First-principles data

## CaPdO3 in P63mc, #186
DFT-HSE06 results
theoretical band gap Eg: 3.41 eV

## SrBeSbH in P3m1, #156
DFT (LDA) results
ΔHf: -0.71 eV per atom